Computed values

Within r²SCAN+rVV10, the reaction Zr-O + H2 → Zr-H + H-O of one molecule with one Zr-O bond in a-Zr2Al2O7 (initial state with the molecule next to one 2.23 Å bond chosen for a low-lying saddle point, target Zr bound to 7 O, departing O bound to 3 Zr at 87° and 146° from the bond) (remark: a learned potential made the glass; other bonds change too) is found to have a Zr···O separation of the attacked centre and the leaving atom of 3.01 Å, a Zr–H attack distance (target atom to the attacking atom of the molecule) of 2.27 Å, a r(attacking H···transferred H) of 0.76 Å and a distance between the leaving-group oxygen and the transferring hydrogen of 2.11 Å.